In2S3 (R-3m, #166) by r2SCAN => computed band gap 1.19 eV [experimental value: In2S3 (β, I41/amd): band gap = 2.0 eV]